First-principles data

Na3Sc2V3O12 in Ia-3d by DFT-r2SCAN => magnitude of the Sc quadrupole coupling constant 7.95 MHz, position of the highest-frequency peak in the scandium NQR spectrum 1.70 MHz, electric field gradient V<sub>zz</sub> at V -3.49 ×10²¹ V/m², quadrupole asymmetry parameter for vanadium 0.00, magnitude of the V quadrupole coupling constant 4.39 MHz, position of the highest-frequency peak in the vanadium NQR spectrum 0.940 MHz